Calculated properties

We ran r2SCAN with hybrid band edges on an amorphous Al0.8In0.2O1.5/GaN gate stack (remark: a learned potential made the glass; this method failed a lab check: barrier for electrons) and found that its conduction band offset of the insulator with respect to the semiconductor is 0.982 eV. When rhombohedral TeO3(01-12) covered by hexagonal Ti2AlN(0001) is calculated with r2SCAN+rVV10 with HSE06 band edges (remark: this method failed a lab check: a barrier's change between two metals on one substrate), the n-type SBH is -0.26 eV and the p-type SBH is 3.40 eV. When Pt2Si on In2AsP(110) is calculated with r2SCAN with HSE06 band edges (remark: this method failed a lab check: a barrier's change between two contacts on one III–V crystal; this method failed a lab check: a barrier's change between two nitrides or other such compounds on Si or Ge), the n-type SBH is -0.07 eV and the p-type SBH is 0.82 eV. When a Rh2Sn/ZnO(000-1) Schottky contact is calculated with r2SCAN with HSE06 band edges (remark: this method failed its lab check), the n-type SBH is 0.43 eV and the p-type SBH is 2.07 eV. When a ScAu/ZnO(0001) Schottky contact is calculated with r2SCAN with HSE06 band edges (remark: this method failed its lab check), the n-type SBH is -0.80 eV and the p-type SBH is 3.30 eV. When Au(111) on LiNbO3(11−20) (lithium niobate structure) is calculated with r2SCAN+rVV10 with HSE06 band edges, the n-type SBH is 1.40 eV. We ran r2SCAN+rVV10 with HSE06 band edges on I4/mcm Ta2B(101) on Pnma K2SO4(001) (remark: this method failed a lab check: a barrier's change between two metals on one substrate) and found that its n-type SBH is 1.87 eV and its p-type SBH is 5.71 eV. We ran r2SCAN+rVV10 with HSE06 band edges on Pd(111)/Li2O(110) (antifluorite structure) and found that its n-type SBH is 4.15 eV. We ran r2SCAN with HSE06 band edges on a RhSi/Ga2AsP(110) Schottky contact (remark: this method failed a lab check: a barrier's change between two contacts on one III–V crystal; this method failed a lab check: a barrier's change between two nitrides or other such compounds on Si or Ge) and found that its n-type SBH is 1.12 eV and its p-type SBH is 0.68 eV. We ran r2SCAN with HSE06 band edges on a Sc3Si5/BP(001) Schottky contact (remark: this method failed a lab check: a barrier's change between two contacts on one III–V crystal; this method failed a lab check: a barrier's change between two nitrides or other such compounds on Si or Ge) and found that its n-type SBH is 0.81 eV and its p-type SBH is 1.13 eV. When orthorhombic Sr2PdO3(001) covered by cubic TbHg(110) is calculated with r2SCAN+rVV10 with HSE06 band edges (remark: this method failed a lab check: a barrier's change between two metals on one substrate; 4f levels left out), the n-type SBH is 0.35 eV and the p-type SBH is 1.68 eV. We ran r2SCAN with HSE06 band edges on NbAl3 on SiGe(001) (remark: this method failed its lab check) and found that its n-type SBH is 0.45 eV and its p-type SBH is 0.58 eV. When a PdSi/Si(111) Schottky contact, with segregated Ir is calculated with r2SCAN with HSE06 band edges (remark: this method failed its lab check), the n-type SBH is 0.59 eV and the p-type SBH is 0.52 eV. When a Tm/ZnS(110) Schottky contact is calculated with r2SCAN with HSE06 band edges (remark: this method failed a lab check: a barrier's change between two contacts on one III–V crystal; this method failed a lab check: a barrier's change between two nitrides or other such compounds on Si or Ge; 4f levels left out), the n-type SBH is 0.58 eV and the p-type SBH is 2.78 eV. When Ni(111) on Nb2O5(100) (B-type pentoxide structure) is calculated with r2SCAN+rVV10 with HSE06 band edges, the n-type SBH is 0.48 eV. We ran r2SCAN with HSE06 band edges on a RuZn3/4H-SiC(000-1) Schottky contact (remark: this method failed its lab check) and found that its n-type SBH is 1.50 eV and its p-type SBH is 1.64 eV.